Calculated properties

| Formula | Space group | Case | Functional | Remark | Result |
|---|---|---|---|---|---|
| cubic Y2O3 | Ia-3, No. 206 | vacancy–Ge defect pair (VY–GeY), charge -2, on the Y site with 6 O at 2.28 Å and the Y site with 6 O at 2.25 to 2.33 Å, atom: O with 3 Y at 2.13 to 2.24 Å, 2.6 Å from the defect | DFT-r2SCAN | - | net Bader charge on O in the ground state -1.43 e; change in O Bader charge relative to the perfect crystal 0.04 e |
| hafnon (HfSiO4) | - | vacancy–F defect pair (VO–FO), charge state -1 | DFT-r2SCAN | - | Q_O (Bader, single atom at r = 5.8 Å from the defect centre) -1.43 e |
| hydroxylated m-ZrO2(001) slab with 7.5 bridge-bonded OH per nm² of surface | - | surface O atom (bonded to H and 2 Zr, and to Zr of the adsorbate; level with the adsorbate-free surface's top heavy atom) beside the adsorbed product of the step O-H* + Zr(NMe2)4 → O-Zr(NMe2)3* + HNMe2, adsorbed at a surface density of 0.93 × 10¹⁴ per cm² | r2SCAN on r2SCAN+rVV10 geometries | the product may have lower forms | O Bader charge (ground state) -1.34 e; Bader atomic charge q(O) in the core-hole final state, hole charge counted -0.84 e |
| α-quartz SiO2 | - | Cu–Zr defect pair (Cu_{i}–Zr_{Si}), charge state +1 | DFT-r2SCAN | - | mean Bader charge on 2 O atoms at 1.5 Å from the defect centre -1.45 e; mean Bader charge on 2 O atoms at 2.9 Å from the defect centre -1.44 e; mean Bader charge on 2 Si atoms at 2.9 Å from the defect centre 3.25 e; mean Bader charge on 2 O atoms at 3.3 Å from the defect centre -1.61 e; mean Bader charge on 2 O atoms at 3.7 Å from the defect centre -1.63 e; mean Bader charge on 2 Si atoms at 3.8 Å from the defect centre 3.25 e |
| hydroxylated monoclinic HfO2(-111), with 2.3 terminal OH, 2.3 bridging OH and 2.3 H2O per nm² | - | O atom (bonded to Ru, and to Hf of the surface) of intact adsorbed RuO4, coverage 0.76 per nm² | r2SCAN on r2SCAN+rVV10 geometries | a bond of the surface opens; less sure, as electrons probably drifted into a level that the hole pulls down | Bader atomic charge q(O) in the core-hole final state, hole charge counted -0.61 e; Bader electron gain ΔN of the adsorbate in response to core ionization (overestimates the transferred charge) 0.50 |
| beta-Ga2O3 (010) (clean surface) | - | surface O atom (bonded to 2 Ga, and to W of the adsorbate; 0.2 Å below the adsorbate-free surface's top heavy atom) beside reacted WF6 (split into F5W (on Ga and O) and F (on Ga)), adsorbed at a surface density of 0.73 × 10¹⁴ per cm² | r2SCAN on r2SCAN+rVV10 geometries | the surface is metastable, as it has a lower form; other products may be lower | O Bader charge (ground state) -1.21 e; Bader atomic charge q(O) in the core-hole final state, hole charge counted -0.76 e |
| α-Al2O3 | R-3c, No. 167 | Y–Hf defect pair (YAl–HfAl), charge state -1 | DFT-r2SCAN | - | Q_O (Bader, single atom at r = 1.4 Å from the defect centre) -1.51 e; Q_O (Bader, single atom at r = 2.2 Å from the defect centre) -1.61 e; Q_Al (Bader, single atom at r = 2.3 Å from the defect centre) 2.32 e; Q_Al (Bader, single atom at r = 2.4 Å from the defect centre) 2.50 e; Q_O (Bader, single atom at r = 2.4 Å from the defect centre) -1.54 e; Q_O (Bader, single atom at r = 2.6 Å from the defect centre) -1.64 e |
| ordered Hf0.5Zr0.5O2 | Pc, No. 7 | La–C defect pair (LaZr–CO), polar orthorhombic phase, alternating Hf/Zr (001) layers, charge state +1, O site coordinated by 2 Hf (2.13–2.25 Å) and 2 Zr (2.13–2.26 Å) | DFT-r2SCAN | - | Q_O (Bader, single atom at r = 4.6 Å from the defect centre) -1.30 e; Q_Hf (Bader, single atom at r = 4.9 Å from the defect centre) 2.66 e; Q_O (Bader, single atom at r = 5.0 Å from the defect centre) -1.36 e |
| bixbyite In2O3 | - | W–Mg defect pair (WIn–MgIn), charge +2, on the In site with 6 O at 2.18 Å and the In site with 6 O at 2.13 to 2.23 Å, atom: O with 1 W at 1.85 Å and 2 In at 2.29 to 2.42 Å, 1.9 Å from the defect | DFT-r2SCAN | - | net Bader charge on O in the ground state -1.17 e; change in O Bader charge relative to the perfect crystal 0.12 e |
| hydroxylated wurtzite ZnO(0001) surface with 5.6 OH per nm² in bridge sites | - | surface O atom (bonded to H and Zn, and to Ga of the adsorbate; 0.5 Å above the adsorbate-free surface's top heavy atom) beside the adsorbed product of the step O-GaMe2* + H2O → O-GaMe(OH)* + CH4 (earlier: GaMe3 binds at O-H and loses Me as CH4), adsorbed at a surface density of 0.92 × 10¹⁴ per cm² | r2SCAN on r2SCAN+rVV10 geometries | the slab has an unscreened polarization field; the product may have lower forms | O Bader charge (ground state) -1.30 e; Bader atomic charge q(O) in the core-hole final state, hole charge counted -0.81 e |
| Si(100)(2×1) with 0.5 ML OH and 0.5 ML H paired on each dimer, with OH confined to one side of the row | - | O atom (in CH2O; bonded to C, and to Si of the surface) of reacted HCHO (inserted into a surface Si-Si bond), adsorbed at a surface density of 0.85 × 10¹⁴ per cm² | r2SCAN on r2SCAN+rVV10 geometries | the surface is metastable, as it has a lower form; other products may be lower | O Bader charge (ground state) -1.40 e; Bader atomic charge q(O) in the core-hole final state, hole charge counted -0.81 e; Bader electron gain ΔN of the adsorbate in response to core ionization (overestimates the transferred charge) 0.33 |
| wurtzite BeO | P63mc | B on Be's site next to B on Be's site, charge 0 | DFT-r2SCAN | - | Q_O (Bader, single atom at r = 1.7 Å from the defect centre) -1.66 e; mean Bader charge on 2 O atoms at 1.9 Å from the defect centre -1.69 e; mean Bader charge on 2 O atoms at 2.1 Å from the defect centre -1.68 e; Q_Be (Bader, single atom at r = 2.2 Å from the defect centre) 1.72 e; Q_Be (Bader, single atom at r = 2.3 Å from the defect centre) 1.72 e; Q_O (Bader, single atom at r = 2.3 Å from the defect centre) -1.67 e |
| rhombohedral LaAlO3 | R-3c | Hf on Al's site next to Sr on La's site, charge 0 | DFT-r2SCAN | - | Q_O (Bader, single atom at r = 1.6 Å from the defect centre) -1.46 e; Q_O (Bader, single atom at r = 1.8 Å from the defect centre) -1.46 e; Q_O (Bader, single atom at r = 1.9 Å from the defect centre) -1.46 e; Q_O (Bader, single atom at r = 3.0 Å from the defect centre) -1.57 e; mean Bader charge on 2 O atoms at 3.1 Å from the defect centre -1.56 e; Q_O (Bader, single atom at r = 3.2 Å from the defect centre) -1.46 e |
| pristine rutile SnO2(110) | - | surface O atom (bonded to H and 2 Sn; level with the adsorbate-free surface's top heavy atom) beside reacted HCOOH (split into CHO2 (on Sn) and H (on O)), adsorbed at a surface density of 0.78 × 10¹⁴ per cm² | r2SCAN on r2SCAN+rVV10 geometries | other products may be lower | O Bader charge (ground state) -1.28 e; Bader atomic charge q(O) in the core-hole final state, hole charge counted -0.84 e |
| bare In0.5Ga0.5As(110) surface | - | O atom (bonded to As and 2 Ga of the surface) of reacted O3 (split into O2 (on As and Ga) and O (on As and Ga)), adsorbed at a surface density of 0.69 × 10¹⁴ per cm² | r2SCAN on r2SCAN+rVV10 geometries | the alloy is an ordered stand-in; other products may be lower | O Bader charge (ground state) -1.23 e; Bader atomic charge q(O) in the core-hole final state, hole charge counted -0.79 e; Bader electron gain ΔN of the adsorbate in response to core ionization (overestimates the transferred charge) 0.51 |
| bare GaN(10-10) surface | - | O atom (in O4Ru; bonded to Ru, and to Ga of the surface) of reacted RuO4 (split into O3Ru (on Ga and N) and O (on Ga)), adsorbed at a surface density of 1.01 × 10¹⁴ per cm² | r2SCAN on r2SCAN+rVV10 geometries | other products may be lower; less sure, as electrons probably drifted into a level that the hole pulls down | Bader atomic charge q(O) in the core-hole final state, hole charge counted -0.64 e; Bader electron gain ΔN of the adsorbate in response to core ionization (overestimates the transferred charge) 0.56 |
| bare zinc-blende ZnS(110) | - | O atom (bonded to H and C; donating an H bond to S) of intact adsorbed acetic acid, adsorbed at a surface density of 0.82 × 10¹⁴ per cm² | r2SCAN on r2SCAN+rVV10 geometries | - | O Bader charge (ground state) -1.20 e; Bader atomic charge q(O) in the core-hole final state, hole charge counted -0.73 e; Bader electron gain ΔN of the adsorbate in response to core ionization (overestimates the transferred charge) 0.21 |
| bare Ru(0001) surface | - | O atom (bonded to C, and to Ru of the surface; accepting an H bond from O) of intact adsorbed 2,2,6,6-tetramethyl-3,5-heptanedione (enol), adsorbed at a surface density of 0.63 × 10¹⁴ per cm² | r2SCAN on r2SCAN+rVV10 geometries | - | O Bader charge (ground state) -1.10 e; Bader atomic charge q(O) in the core-hole final state, hole charge counted -0.72 e; Bader electron gain ΔN of the adsorbate in response to core ionization (overestimates the transferred charge) 0.72 |
| A-type La2O3 | - | Zr–Si defect pair (ZrLa–SiLa), charge state +2 | DFT-r2SCAN | - | Q_O (Bader, single atom at r = 3.8 Å from the defect centre) -1.39 e; Q_La (Bader, single atom at r = 4.9 Å from the defect centre) 2.09 e; Q_O (Bader, single atom at r = 5.0 Å from the defect centre) -1.35 e; Q_La (Bader, single atom at r = 5.1 Å from the defect centre) 2.10 e; Q_O (Bader, single atom at r = 5.3 Å from the defect centre) -1.39 e |
| bare, unpassivated (101) surface of the anatase polymorph of TiO2 | - | surface O atom (bonded to 2 Ti, and to Ta of the adsorbate; 0.1 Å above the adsorbate-free surface's top heavy atom) beside intact adsorbed TaCl5, adsorbed at a surface density of 0.86 × 10¹⁴ per cm² | r2SCAN on r2SCAN+rVV10 geometries | - | O Bader charge (ground state) -1.21 e; Bader atomic charge q(O) in the core-hole final state, hole charge counted -0.78 e |
| beta-Si3N4 (10-10) (clean surface) | - | O atom (bonded to 2 O) of intact adsorbed O3, adsorbed at a surface density of 0.76 × 10¹⁴ per cm² | r2SCAN on r2SCAN+rVV10 geometries | a bond of the surface opens | O Bader charge (ground state) -0.07 e |